| formula | space group | case | method | remark | result |
|---|---|---|---|---|---|
| AgAl3 | No. 65 | +0.8% strain applied along the [010] axis | EAM (force field) | - | energy relative to the unstrained cell 0.189 meV/atom; uniaxial stress, positive in tension 0.434 GPa |
| Al2Cu | P-3m1 | +1% biaxial strain in the (0001) plane | GGA-PBEsol | doubtful | energy relative to the unstrained cell 1.588 meV/atom |
| IrPt | No. 166 | +1.5% (10-10) biaxial strain | MACE-MPA-0 (machine-learned potential) | - | energy relative to the unstrained cell 9.898 meV/atom; mean in-plane stress, positive in tension 6.869 GPa |
| AlMn2Nb | No. 225 | +0.5% (001) biaxial strain | SevenNet-0 (machine-learned potential) | - | energy relative to the unstrained cell 0.709 meV/atom; mean in-plane stress, positive in tension 1.700 GPa |
| B4CeCo6Y | No. 191 | -3% (0001) biaxial strain | r²SCAN | doubtful | energy relative to the unstrained cell 23.83 meV/atom |
| PbSe5Sn4 | No. 139 | +1.2% (001) biaxial strain | r²SCAN | - | energy relative to the unstrained cell 3.195 meV/atom; mean in-plane stress, positive in tension 1.556 GPa |
| ordered Cd0.5Zn0.5Te | No. 160 | -2.25% (0001) biaxial strain | MACE-MPA-0 (machine-learned potential) | - | energy relative to the unstrained cell 8.280 meV/atom; mean in-plane stress, positive in tension -1.831 GPa |
| ordered Sn0.5Ge0.5Se0.125Te0.875 | No. 8 | biaxially strained by -2.25% in the (100) plane, cell otherwise fixed | r²SCAN | - | energy relative to the unstrained cell 9.831 meV/atom; mean in-plane stress, positive in tension -2.330 GPa |
| Sn3Si | P-4m2 | -3% biaxial strain in the (100) plane | PBE+SOC | - | energy relative to the unstrained cell 16.90 meV/atom; mean in-plane stress, positive in tension -2.790 GPa |
| ε-FeSi | P213 | +0.8% uniaxial strain along [111] | r²SCAN | - | energy relative to the unstrained cell 0.878 meV/atom; uniaxial stress, positive in tension 3.379 GPa |
| vacancy-ordered double perovskite Cs2SnCl6 | Fm-3m | -2% biaxial strain in the (001) plane | GGA-PBEsol | - | energy relative to the unstrained cell 1.621 meV/atom; mean in-plane stress, positive in tension -0.425 GPa |
| InN6Sc2Y3 | No. 8 | -1% (001) biaxial strain | GGA-PBEsol | - | energy relative to the unstrained cell 3.329 meV/atom; mean in-plane stress, positive in tension -3.983 GPa |
| ordered Cd0.2Hg0.2Zn0.6S | No. 160 | -0.75% (11-20) biaxial strain | Stillinger-Weber (force field) | - | energy relative to the unstrained cell 1.079 meV/atom; mean in-plane stress, positive in tension -1.074 GPa |
| Ba2ZrPbO6 | P4/mmm | -1% biaxial strain in the (110) plane | GGA-PBE | - | energy relative to the unstrained cell 2.850 meV/atom; mean in-plane stress, positive in tension -2.823 GPa |
| CrSi2-type Ge2Ta | - | uniaxial ε_[0001] = +1%, ε_⊥ = 0 | SevenNet-0 (machine-learned potential) | - | energy relative to the unstrained cell 1.438 meV/atom; uniaxial stress, positive in tension 2.799 GPa |
| MoSeTe | No. 160 | biaxially strained by +2.4% in the (0001) plane, cell otherwise fixed | optB86b-vdW | - | energy relative to the unstrained cell 14.42 meV/atom; mean in-plane stress, positive in tension 4.063 GPa |
| Fe3Sn2V3 | No. 187 | +4.5% strain applied along the [0001] axis | PET-OMat-S (machine-learned potential) | - | energy relative to the unstrained cell 19.15 meV/atom; uniaxial stress, positive in tension 8.700 GPa |
| Sc3InN4 | C2/m | +2% biaxial strain in the (001) plane | GGA-PBE | - | energy relative to the unstrained cell 10.14 meV/atom; mean in-plane stress, positive in tension 6.682 GPa |
| 19H-SiC | P3m1 | +1.5% uniaxial strain along [0001] | MACE-MPA-0 (machine-learned potential) | - | energy relative to the unstrained cell 3.822 meV/atom; uniaxial stress, positive in tension 7.633 GPa |
| 1T-Se2Sn | - | +2% (0001) biaxial strain | r2SCAN+rVV10 | - | energy relative to the unstrained cell 7.867 meV/atom; mean in-plane stress, positive in tension 2.346 GPa |
| ordered Sn0.5Ge0.5O2 | No. 65 | +0.5% strain applied along the [100] axis | rigid-ion Morse (force field) | - | energy relative to the unstrained cell 0.308 meV/atom; uniaxial stress, positive in tension 1.855 GPa |
| As2Cd | No. 98 | +1% (001) biaxial strain | GGA-PBEsol | - | energy relative to the unstrained cell 0.768 meV/atom; mean in-plane stress, positive in tension 0.600 GPa |
| LiNiO2 | No. 12 | +1.5% (100) biaxial strain | MACE-MPA-0 (machine-learned potential) | - | energy relative to the unstrained cell 2.977 meV/atom; mean in-plane stress, positive in tension 3.534 GPa |
| ordered Ga0.5Al0.5P | No. 8 | uniaxial ε_[010] = +2.4%, ε_⊥ = 0 | SevenNet-l3i5 (machine-learned potential) | - | energy relative to the unstrained cell 4.933 meV/atom; uniaxial stress, positive in tension 3.104 GPa |